Calculations on an In₀.₁₂₅Ga₀.₈₇₅As₀.₆₂₅Sb₀.₃₇₅/Al₀.₄₃₇₅Ga₀.₅₆₂₅As₀.₄₃₇₅Sb₀.₅₆₂₅ heterostructure on InP(001) with HSE06 + SOC yield a CBM of Al₀.₄₃₇₅Ga₀.₅₆₂₅As₀.₄₃₇₅Sb₀.₅₆₂₅ relative to In₀.₁₂₅Ga₀.₈₇₅As₀.₆₂₅Sb₀.₃₇₅ of 0.591 eV, a VBM of In₀.₁₂₅Ga₀.₈₇₅As₀.₆₂₅Sb₀.₃₇₅ relative to Al₀.₄₃₇₅Ga₀.₅₆₂₅As₀.₄₃₇₅Sb₀.₅₆₂₅ of 0.0965 eV, a theoretical E_g(In₀.₁₂₅Ga₀.₈₇₅As₀.₆₂₅Sb₀.₃₇₅) of 0.596 eV and a theoretical E_g(Al₀.₄₃₇₅Ga₀.₅₆₂₅As₀.₄₃₇₅Sb₀.₅₆₂₅) of 1.28 eV. Calculations on 1L MoSe₂/Td-MoTe₂ with r2SCAN+rVV10 with HSE06 band edges (remark: this method failed a lab check: a barrier's change between two contacts, against spectra) yield an n-type barrier height of 0.959 eV and a p-type barrier height of 0.846 eV. Calculations on Fm-3m NaCl(100) on F-43m AlP(110), fit 2 with r2SCAN+rVV10 with HSE06 band edges yield a VBM of NaCl relative to AlP of -2.73 eV and a CBM of NaCl relative to AlP of 1.69 eV. Calculations on ζ-Fe2N-type V₂C(010)/cubic ScPt₃(110) with r2SCAN+rVV10 yield a W_sep of 4.48 J m-2, a closest atomic contact across the interface of 1.98 Å and a contact potential difference V_CPD of -1.04 eV. Calculations on the 2D heterostructure WSTe/GaS with r2SCAN+rVV10 with HSE06 band edges yield a CBM of WSTe relative to GaS of 0.549 eV. Calculations on tetragonal MgF₂(100)/chalcopyrite AgAlTe₂(110) with r2SCAN+rVV10 yield a W_sep of 0.425 J m-2, a closest atomic contact across the interface of 1.85 Å and an interface dipole (ID) of 0.0302 eV. With r2SCAN+rVV10, we obtain for hexagonal Si₃N₄(10-10)/orthorhombic perovskite KNbO₃(010) a W_sep of 1.36 J m-2, a closest atomic contact across the interface of 1.64 Å and an interface dipole (ID) of 0.961 eV. Calculations on tetragonal Ca₂Mn₂ZnAs₂O₂ (I4/mmm, tetragonal) with r²SCAN yield a mean atomic volume of 16 Å^3/atom. Calculations on trigonal Ca₄Au₂O₉ (P-3c1, trigonal) with r²SCAN yield a B_0 of 114 GPa. With r2SCAN with HSE06 band edges, we obtain for PtSi on Si(001) an n-type barrier height of 0.830 eV and a p-type barrier height of 0.289 eV. As measured, PtSi on Si has a Schottky barrier for electrons of 0.84 eV ((111) face, n-type, electron-beam induced voltage) and a Schottky barrier for holes of 0.25 eV ((001) face, p-type, laterally homogeneous contact, from I/V barrier versus ideality factor). Calculations on Fm-3m Al(100) on Fm-3m LiH(100) with r2SCAN+rVV10 yield a closest atomic contact across the interface of 2.49 Å and an interface dipole (ID) of 1.23 eV. Calculations on Fm-3m DyH2(110) on F-43m ZnS(110) with r2SCAN+rVV10 with HSE06 band edges (remark: this method failed a lab check: a barrier's change between two metals on one substrate; 4f levels left out) yield an n-type barrier height of 0.949 eV and a p-type barrier height of 2.45 eV. Calculations on the pyrochlore-type La₂Zr₂O₇(110)/half-Heusler TaRuSb(110) heterojunction with r2SCAN+rVV10 with HSE06 band edges yield a VBM of La₂Zr₂O₇ relative to TaRuSb of -3.35 eV and a CBM of La₂Zr₂O₇ relative to TaRuSb of 0.954 eV. Calculations on NaCl-type NaI(100) covered by 3C-Ag(100) with r2SCAN+rVV10 with HSE06 band edges (remark: this method failed a lab check: a barrier's change between two metals on one substrate) yield an n-type barrier height of 1.76 eV and a p-type barrier height of 2.70 eV. Calculations on the cubic NaCl(100)/orthorhombic AlInN₂(010) [wurtzite (10-10)] heterojunction, coincidence cell 2 with r2SCAN+rVV10 with HSE06 band edges yield a VBM of NaCl relative to AlInN₂ of -2.24 eV and a CBM of NaCl relative to AlInN₂ of 1.93 eV. With r2SCAN+rVV10 with HSE06 band edges, we obtain for the tetragonal SnO₂(110)/orthorhombic Pb₃O₄(100) heterojunction a VBM of SnO₂ relative to Pb₃O₄ of -1.57 eV and a CBM of SnO₂ relative to Pb₃O₄ of -0.459 eV. Calculations on an In₀.₅Ga₀.₅As/In₀.₁₂₅Al₀.₁₈₇₅Ga₀.₆₈₇₅As heterostructure on In₀.₂₅Al₀.₇₅As(001) with HSE06 + SOC yield a CBM of In₀.₁₂₅Al₀.₁₈₇₅Ga₀.₆₈₇₅As relative to In₀.₅Ga₀.₅As of 0.327 eV, a VBM of In₀.₅Ga₀.₅As relative to In₀.₁₂₅Al₀.₁₈₇₅Ga₀.₆₈₇₅As of 0.140 eV, a theoretical E_g(In₀.₅Ga₀.₅As) of 0.727 eV and a theoretical E_g(In₀.₁₂₅Al₀.₁₈₇₅Ga₀.₆₈₇₅As) of 1.19 eV. With r²SCAN, we obtain for FeSb2 (Pnnm) a ρ_calc of 7.84 g/cm³, an energy relative to competing phases of 74 meV/atom, an atomisation energy per atom of 3.18 eV per atom and a Fermi-level density of states of 0.29 per eV per atom. In the lab, it shows a density of 8.27 g/cm³ (marcasite, from X-ray cell). Calculations on trigonal Ti₃O(0001)/trigonal Mg₃Sb₂(10-11), coincidence cell 2 with r2SCAN+rVV10 yield a closest atomic contact across the interface of 2.76 Å and an interface dipole (ID) of 1.69 eV. With r2SCAN+rVV10, we obtain for 3C-Ag(100)/α-NdB₃O₆(10-1) (remark: this method failed a lab check: work of separation) a W_sep of 0.591 J m-2. With r2SCAN+rVV10, we obtain for R-3m Ti8C5(0001) on Fm-3m Li2S(111) (remark: this method failed a lab check: work of separation) a W_sep of 0.734 J m-2. Calculations on the tetragonal SnO₂(100)/tetragonal ZnF₂(100) heterojunction, coincidence cell 2 with r2SCAN+rVV10 with HSE06 band edges yield a VBM of SnO₂ relative to ZnF₂ of 1.23 eV and a CBM of SnO₂ relative to ZnF₂ of -2.07 eV. Calculations on the trigonal ZrSe₂(0001)/rhombohedral RbLaO₂(0001) heterojunction with r2SCAN+rVV10 with HSE06 band edges yield a VBM of ZrSe₂ relative to RbLaO₂ of 0.201 eV and a CBM of ZrSe₂ relative to RbLaO₂ of -3.70 eV. Calculations on hexagonal CdS(11-20)/monoclinic Nb₂O₅(111) with r2SCAN+rVV10 yield a W_sep of 0.574 J m-2, a closest atomic contact across the interface of 2.23 Å and an interface dipole (ID) of -0.244 eV. With r2SCAN+rVV10 with HSE06 band edges, we obtain for the cubic KMgF₃(100)/cubic CaO(100) heterojunction a VBM of KMgF₃ relative to CaO of -3.94 eV and a CBM of KMgF₃ relative to CaO of 0.545 eV. Calculations on cubic K₂SnCl₆(110) covered by face-centered cubic Al(111), coincidence cell 3 with r2SCAN+rVV10 with HSE06 band edges (remark: this method failed a lab check: a barrier's change between two metals on one substrate) yield an n-type barrier height of 0.0875 eV and a p-type barrier height of 3.61 eV. Calculations on the SiO₂(101) [P4₁2₁2]/tetragonal Sr₄As₂O(101) heterojunction, coincidence cell 2 with r2SCAN+rVV10 with HSE06 band edges yield a VBM of SiO₂ relative to Sr₄As₂O of -5.14 eV and a CBM of SiO₂ relative to Sr₄As₂O of 0.665 eV. With r2SCAN+rVV10, we obtain for rhombohedral Al₂O₃(0001)/NaCl-type TbN(100), coincidence cell 2 a W_sep of 1.86 J m-2, a closest atomic contact across the interface of 1.86 Å and an interface dipole (ID) of 0.0504 eV. With HSE06 + SOC, we obtain for an InAs/Al₀.₉₃₇₅Ga₀.₀₆₂₅As₀.₁₈₇₅Sb₀.₈₁₂₅ heterostructure on AlSb(001) a CBM of Al₀.₉₃₇₅Ga₀.₀₆₂₅As₀.₁₈₇₅Sb₀.₈₁₂₅ relative to InAs of 1.27 eV, a VBM of InAs relative to Al₀.₉₃₇₅Ga₀.₀₆₂₅As₀.₁₈₇₅Sb₀.₈₁₂₅ of -0.102 eV, a theoretical E_g(InAs) of 0.175 eV and a theoretical E_g(Al₀.₉₃₇₅Ga₀.₀₆₂₅As₀.₁₈₇₅Sb₀.₈₁₂₅) of 1.34 eV. Calculations on Ca2PbTiO6 (P21/c) with r²SCAN yield a shear modulus of elasticity of 81 GPa and a Young's modulus (Y) of 208 GPa. Calculations on hexagonal WC(11-20)/bct In(101) with r2SCAN+rVV10 yield a W_sep of 2.50 J m-2, a closest atomic contact across the interface of 2.31 Å and a contact potential difference V_CPD of 0.801 eV. Calculations on antifluorite Ir₂P(100)/t-ZrO₂(001) with r2SCAN+rVV10 (remark: this method failed a lab check: work of separation) yield a W_sep of 1.68 J m-2.